First-principles data

## trigonal NaBiCoCl₆ (P-31c)
HSE06 hybrid DFT results
max. abs. magnetic moment per Co atom (within atomic spheres): 2.70 μB

## monoclinic Na₄NiRuO₆ (C2)
HSE06 hybrid DFT results
max. abs. magnetic moment per Ru atom (within atomic spheres): 1.62 μB
max. abs. magnetic moment per Ni atom (within atomic spheres): 1.04 μB
max. abs. magnetic moment per O atom (within atomic spheres): 0.23 μB

## rhombohedral Pb₄CrSb₃O₁₃ (R3m)
HSE06 hybrid DFT results
max. abs. magnetic moment per Cr atom (within atomic spheres): 2.49 μB

## cubic Co₈RuS₈ (Fm-3m)
HSE06 hybrid DFT results
max. abs. magnetic moment per Co atom (within atomic spheres): 1.92 μB
max. abs. magnetic moment per S atom (within atomic spheres): 0.12 μB

## Ba3Fe2InO9 (P-3m1)
HSE06 hybrid DFT results
max. abs. magnetic moment per Fe atom (within atomic spheres): 3.37 μB

## triclinic C₄H₂₀Cl₄CoN₂O₄ (P-1)
HSE06 hybrid DFT results
max. abs. magnetic moment per Co atom (within atomic spheres): 2.63 μB

## CaMg14NiO16 (Pmmm)
HSE06 hybrid DFT results
max. abs. magnetic moment per Ni atom (within atomic spheres): 1.68 μB

## monoclinic Ag₃Cd₂Cl₈ (C2/m)
HSE06 hybrid DFT results
max. abs. magnetic moment per Ag atom (within atomic spheres): 0.21 μB
max. abs. magnetic moment per Cl atom (within atomic spheres): 0.14 μB

## monoclinic Sr₂YSnO₆ (P2₁/c)
HSE06 hybrid DFT results
max. abs. magnetic moment per O atom (within atomic spheres): 0.24 μB

## tetragonal Am₂VO₄ (I4/mmm)
HSE06 hybrid DFT results
max. abs. magnetic moment per Am atom (within atomic spheres): 5.67 μB
max. abs. magnetic moment per V atom (within atomic spheres): 1.45 μB

## monoclinic Ag₃(AsO₄)₂ (P2₁/c)
HSE06 hybrid DFT results
max. abs. magnetic moment per Ag atom (within atomic spheres): 0.51 μB
max. abs. magnetic moment per O atom (within atomic spheres): 0.12 μB

## tetragonal Ca₂AgF₆ (P4₂/mnm)
HSE06 hybrid DFT results
max. abs. magnetic moment per Ag atom (within atomic spheres): 0.65 μB

## K2NaVF6 (R-3m)
HSE06 hybrid DFT results
max. abs. magnetic moment per V atom (within atomic spheres): 1.54 μB

## monoclinic RbCr₂F₇ (P2/m)
HSE06 hybrid DFT results
max. abs. magnetic moment per Cr atom (within atomic spheres): 2.35 μB

## orthorhombic MnNbVO₆ (Pca2₁)
HSE06 hybrid DFT results
max. abs. magnetic moment per Mn atom (within atomic spheres): 4.15 μB
max. abs. magnetic moment per V atom (within atomic spheres): 0.16 μB

## rhombohedral CsPbCo₂Cl₈ (R-3)
HSE06 hybrid DFT results
max. abs. magnetic moment per Co atom (within atomic spheres): 2.63 μB
max. abs. magnetic moment per Pb atom (within atomic spheres): 0.14 μB
max. abs. magnetic moment per Cl atom (within atomic spheres): 0.13 μB

## triclinic VOF₂ (P1)
HSE06 hybrid DFT results
max. abs. magnetic moment per V atom (within atomic spheres): 1.43 μB
max. abs. magnetic moment per O atom (within atomic spheres): 0.17 μB

## monoclinic Ag₂Ni₃Cl₈ (C2/m)
HSE06 hybrid DFT results
max. abs. magnetic moment per Ni atom (within atomic spheres): 1.69 μB
max. abs. magnetic moment per Cl atom (within atomic spheres): 0.12 μB

## Ca2CoWO6 (R3)
HSE06 hybrid DFT results
max. abs. magnetic moment per Co atom (within atomic spheres): 2.61 μB

## Ag6SiF12 (R-3)
HSE06 hybrid DFT results
max. abs. magnetic moment per Ag atom (within atomic spheres): 0.22 μB

## hexagonal Rb₂MnF₆ (P6₃mc)
HSE06 hybrid DFT results
max. abs. magnetic moment per Mn atom (within atomic spheres): 2.54 μB

## RbCuCl3 (Pbcn)
HSE06 hybrid DFT results
max. abs. magnetic moment per Cu atom (within atomic spheres): 0.66 μB
max. abs. magnetic moment per Cl atom (within atomic spheres): 0.13 μB

## triclinic C₁₄H₉F₃N₃ (P-1)
HSE06 hybrid DFT results
max. abs. magnetic moment per N atom (within atomic spheres): 0.17 μB

## monoclinic FeTi₂O₂(PO₄)₂ (P2₁/c)
HSE06 hybrid DFT results
max. abs. magnetic moment per Fe atom (within atomic spheres): 3.50 μB